First-principles data

compound	symmetry	theory	result	experiment
FeScSe3	Ibam	r2SCAN+rVV10	density ρ 4.76 g/cm^3; energy above the convex hull of competing phases 60 meV/atom; cohesive energy per atom 4.56 eV atom⁻¹	-
Y2Co2Se5	C2/m	r2SCAN+rVV10	density ρ 5.02 g/cm^3; energy above the convex hull of competing phases 82 meV/atom; cohesive energy per atom 4.85 eV atom⁻¹	-
NFO	Imma	r2SCAN+U	density ρ 5.29 g/cm^3; energy above the convex hull of competing phases 34 meV/atom	NiFe2O4 (trevorite, Fd-3m): density = 5.35 g/cm³
LiV3Rh4Sb3Te	P-43m	r²SCAN	density ρ 7.96 g/cm^3; energy above the convex hull of competing phases 88 meV/atom; cohesive energy per atom 4.43 eV atom⁻¹; N(E_F) 0.21 per eV per atom	-